Simulation summary

Rh(100) with adsorbed NHNH by RPBE//rev-vdW-DF2 (remark: the same calculation in rev-vdW-DF2 missed its lab check) => ΔE_ads (negative for stable adsorption) -2.11 eV, reaction energy of formation from gaseous NH3 and gaseous H2 1.14 eV
CH3 adsorbed on Al/Ni-terminated NiAl(110) precovered with 1.2 iPr-dad per nm², 1.64 nm² cell, iPr-dad: 1,4-diisopropyl-1,4-diazabutadiene by r²SCAN+rVV10//rev-vdW-DF2 (remark: the same calculation in rev-vdW-DF2 missed its lab check on clean surfaces) => ΔE_ads (negative for stable adsorption) -1.67 eV
NO/Mo(110) with 1.7 preadsorbed C6H5C2H5 per nm², 1.75 nm² cell, PhEt: ethylbenzene by r²SCAN+rVV10//rev-vdW-DF2 (remark: the same calculation in rev-vdW-DF2 missed its lab check on clean surfaces; the search may have missed a lower arrangement of the layer) => ΔE_ads (negative for stable adsorption) -4.09 eV
O2(ads) on C2H5-precovered Ru(0001) with a C2H5 areal density of 4.9 × 10^14 cm⁻², 1.02 nm² of surface per periodic cell by r²SCAN+rVV10//rev-vdW-DF2 (remark: the same calculation in rev-vdW-DF2 missed its lab check on clean surfaces; an adsorbed state may be short-lived; the layer has a lower arrangement that the search missed; the search may have missed a lower arrangement of the layer) => ΔE_ads (negative for stable adsorption) -1.14 eV
IrCl(CO)3 adsorbed on Ir(111) precovered with 5.8 CO per nm², 1.03 nm² cell by rev-vdW-DF2 (remark: this method missed its lab check on clean surfaces; the layer rearranges into a higher form than its reference, and a lower one may exist) => ΔE_ads (negative for stable adsorption) -2.47 eV
H2 on α-cristobalite SiO2(101) with 4.9 F/nm², molecularly adsorbed at 0.61 per nm² by ωB97M-V//r²SCAN+rVV10 (remark: not checked against measurements) => binding energy to the surface (negative if bound) -0.08 eV